Crystal  Theory  Remark  φ$_{Bn}$ [eV]  φ$_{Bp}$ [eV]
cubic Al(110) on top of rhombohedral Ba$_{3}$V$_{2}$O$_{8}$(01-12), coincidence cell 3  r²SCAN+rVV10 with HSE06 band edges  this method failed a lab check: a barrier's change between two metals on one substrate  0.529  4.81